Calculated properties

At the GAM level, the (100) ScGeTaO6 surface [P4_2nm] (7.0-Å-thick slab) (remark: doubtful: it includes the strain energy of another functional's geometry) shows a surface energy of 0.8 J m⁻². At the PET-MAD-S 1.6+D3(BJ) (machine-learned potential) level, the (100) surface of B3N2As [I-4m2] (5.7 Å film) shows a surface energy of 0.8 J m⁻². At the HSE06 hybrid DFT level, the (110) Sc2HfIn3 surface [P4/mmm] (4.5-Å-thick slab) (remark: doubtful: it includes the strain energy of another functional's geometry) shows a surface energy of 1.2 J m⁻². At the EAM (force field) level, the (100) PtAg2 surface [P2/m] (13.8-Å-thick slab) shows a surface energy of 1.1 J m⁻². According to DFT (PBEsol), the (100) MnP-type rhodium monoarsenide surface (11.2-Å-thick slab) has a surface energy of 1.8 J m⁻². According to MS1, the (111) Hf2Ru6C surface [Fm-3m] (18.3-Å-thick slab) (remark: doubtful: it includes the strain energy of another functional's geometry) has a surface energy of 2.8 J m⁻². At the HSE03 level, the (0001) NbNi3 surface [P6_3/mmc] (6.4-Å-thick slab) (remark: doubtful: it includes the strain energy of another functional's geometry) shows a surface energy of 2.3 J m⁻². According to r2SCAN meta-GGA, the (110) surface of Sc4RuAg3 [P4/mmm] (4.6 Å film) has a surface energy of 1.3 J m⁻². At the r2SCAN meta-GGA level, the (110) La5Zn4Al surface [P4/mmm] (10.4-Å-thick slab) shows a surface energy of 0.8 J m⁻². According to r2SCAN+rVV10, the (11-20) surface of CoPt2Ni4 [R3m] (3.9 Å film) (remark: doubtful: it includes the strain energy of another functional's geometry) has a surface energy of 2.5 J m⁻². According to HSE06 hybrid DFT, the (100) surface of PbTe2 [I4/mcm] (13.8 Å film) (remark: doubtful: it includes the strain energy of another functional's geometry) has a surface energy of 0.2 J m⁻². According to PET-MAD-S 1.6 (machine-learned potential), the (11-20) Cd4ZnS4Se surface [R3m] (6.1-Å-thick slab) has a surface energy of 0.5 J m⁻².